First-principles data

| formula | symmetry | system | functional | non-dissociative NH3 adsorption energy with the r2SCAN functional [eV] |
|---|---|---|---|---|
| AlHgCa2 | Fm-3m | (110) face | r2SCAN meta-GGA | -0.78 |
| SnZnSr2N2 | P4mm | (110) face | r2SCAN meta-GGA | -0.56 |
| Ba3SrGe2 | Pmc21 | (010) surface | r2SCAN meta-GGA | -0.58 |
| FeMn3 | Pmmm | (110) face | r2SCAN meta-GGA | -0.78 |
| Ca2NiSi3 | Fmmm | (111) surface | r2SCAN meta-GGA | -0.76 |
| Sc5NSe5 | C2/m | (101) face | r2SCAN meta-GGA | -1.16 |
| ordered Sr2Ge0.5Si0.5 | P4/mmm | (101) face | r2SCAN meta-GGA | -0.68 |
| W3TaB4 | Pm | (210) face | r2SCAN meta-GGA | -1.47 |
| Sn2Zn2Sr3 | Immm | (001) face | r2SCAN meta-GGA | -0.67 |